{"formula": "ThRhSi3", "sg": "I4mm", "case": "(100) surface, 4.2 Å film", "xc": "r2SCAN+SOC", "work function φ [eV]": 4.4}